DFT results

At the RPA@r2SCAN level, NbVAu2 (space group P4/mmm) shows a ΔE_mix vs. P4/mmm NbAu and P4/mmm VAu of 5.170 meV atom⁻¹. At the LDA level, NbV3Au4 (space group I4/mmm) (remark: doubtful: it includes the strain energy of another functional's geometry) shows a ΔE_mix vs. P4/mmm NbAu and P4/mmm VAu of 66.37 meV atom⁻¹.